Simulation summary

- SnTe (space group P63/mmc, no. 194): SCAN (remark: doubtful: it includes the strain energy of another functional's geometry) ΔE relative to I4/mmm 8.27 meV/atom